Q: What does r2SCAN+rVV10 give for the etch step F2(g) → F (on a further Ge) + F (on a further H), with the surface's Ge-Ge and Ge-H parted, which frees HF, with the surface's Ge-Ge formed (the first reaction of F2 near the Ge-Ge back bond of (*Ge)(*GeH)GeF2; once the site has reacted with 1 HF) on Ge(110), with one H on each top Ge atom (1.36 nm² cell) (remark: this method missed its lab check on barriers; another bond may react more easily; the saddle may be that of another motion)?
A: The activation barrier relative to the adsorbed reactants is 0.02 eV, the ΔETS vs. isolated reactants is -0.12 eV, the reverse activation barrier is 5.40 eV and the overall activation barrier ΔE‡ (largest uphill difference between any state and a subsequent one) is 0.02 eV.

Q: What does rev-vdW-DF2//r2SCAN+rVV10 give for the etch step (*Si)GeBr3 + HBr(g) → *SiH + GeBr4(g) (HBr breaking the last Ge-Si back bond) on H-covered Si(111) with one adatom bound to each topmost Si (1.15 nm² slab model) (remark: r2SCAN+rVV10 missed its lab check on barriers)?
A: The activation barrier relative to the adsorbed reactants is 1.83 eV, the ΔETS vs. isolated reactants is 1.57 eV, the reverse activation energy relative to the adsorbed products is 1.79 eV and the max(E_later − E_earlier) over all pairs of states on the reaction pathway, desorption included is 1.83 eV.

Task: estimate the RPBE//r2SCAN+rVV10 result for the reaction O-Mn(EtCp)* + H2S → O-Mn(SH)* + EtCpH (co-reactant's ligand exchange; following O-H* + Mn(EtCp)2 → O-Mn(EtCp)* + EtCpH; the grafted Mn is bonded to one O and one OH of the surface) on α-cristobalite SiO2(101) with 4.9 single silanols per nm² (1.63 nm² cell) (remark: r2SCAN+rVV10 missed its lab check on barriers).
Answer: activation barrier relative to the adsorbed state 0.44 eV, energy of the transition state above the separated reactants 0.32 eV, reverse activation energy from the adsorbed products 0.67 eV and max(Ej − Ei) over all states i and later states j of the reaction path, including the desorbed state 0.44 eV

Task: estimate the rev-vdW-DF2//r2SCAN+rVV10 result for the etch step *HfF2 + HF(g) → *HfF2-F + H (on 1 O), where F is shared with Hf (HF splitting its H-F bond; once the site has reacted with 2 HF) on clean m-HfO₂(001) (A = 1.06 nm² per surface cell) (remark: not checked against measurements; a barrierless path may exist; a higher saddle may lie on the way; a lower path may exist; the saddle covers only a later part of the step; the saddle may be that of another motion; the surface is metastable, as it has a lower form).
Answer: activation barrier relative to the adsorbed state 0.28 eV and ΔETS (relative to the separated reactants) -0.19 eV

Task: estimate the rev-vdW-DF2//r2SCAN+rVV10 result for the etch step (*N)SiF3 + CH3F(g) → *N(CH3) + SiF4(g) (CH3F breaking the last Si-N back bond; once the site has reacted with 2 HF) on β-Si₃N₄(0001) with F and NH coverages of 6.0 and 6.0 nm⁻² (1.50 nm² slab model) (remark: r2SCAN+rVV10 missed its lab check on barriers).
Answer: activation barrier relative to the adsorbed reactants 2.95 eV, ΔETS vs. isolated reactants 2.57 eV, reverse activation energy relative to the adsorbed products 3.63 eV and max(E_later − E_earlier) over all pairs of states on the reaction pathway, desorption included 2.95 eV

Task: estimate the HSE06-D3(BJ)//r2SCAN+rVV10 result for the reaction B(C2H5)2* → BH(C2H5)* + C2H4(g) (β-hydride elimination; the group's β H atom goes to the B atom that bore the alkyl) at the two atoms of one dimer (Ge-B(C2H5)2 and Ge-H) on otherwise H-covered Si(001)-2×1, with its top layer of Ge (lateral cell size 2.36 nm²) (remark: not checked against measurements; no saddle was found).
Answer: activation energy 1.79 eV

Task: estimate the rev-vdW-DF2//r2SCAN+rVV10 result for the ligand transfer F* + AlCl(CH3)2 → Cl* + AlF(CH3)2, which hands Cl to a top Al atom (originally bonded to 5 F) on alpha-AlF₃ (011̄2), 5-fold coordinated site (A = 1.92 nm² per surface cell) (remark: r2SCAN+rVV10 missed its lab check on barriers; a lower path may exist; no saddle was found; the ligand ends on another atom).
Answer: activation barrier relative to the adsorbed state 2.03 eV

Q: What does HSE06-D3(BJ)//r2SCAN+rVV10 give for the reaction CCl4(g) → CCl3* + Cl* (dissociative adsorption; CCl3 goes to the As atom and Cl to the Ga atom) at a threefold atom at the trench's edge and the dimer atom that it bears (bare Ga and bare As) on clean β2(2×4)-reconstructed GaAs(001) (lateral cell area of 2.55 nm²) (remark: r2SCAN+rVV10 missed its lab check on barriers; a carrier lies partly on the slab's underside; a spin crossing wasn't calculated; a structure isn't fully relaxed; its electronic state is in doubt; the path was followed in a higher electronic state)?
A: The activation barrier relative to the adsorbed state is 0.58 eV, the energy of the transition state above the separated reactants is -0.08 eV, the barrier for the reverse reaction is 2.38 eV and the Ea,overall (largest energy increase from any state to a later one) is 0.58 eV.

Task: estimate the RPBE//r2SCAN+rVV10 result for the reaction N-Ti(C5H5)(NMe2)2* + NH3 → N-Ti(C5H5)(NH2)(NMe2)* + HNMe2 (co-reactant's ligand exchange; following N-H* + TiCp(NMe2)3 → N-Ti(C5H5)(NMe2)2* + HNMe2; the grafted Ti is bonded to one N of the surface) on TiN(111) where the next N layer is entirely NH (lateral cell area of 0.93 nm²) (remark: r2SCAN+rVV10 missed its lab check on barriers; a higher saddle may lie on the way).
Answer: activation barrier relative to the adsorbed state 1.43 eV, energy of the transition state above the separated reactants 1.12 eV and reverse activation energy from the adsorbed products 1.50 eV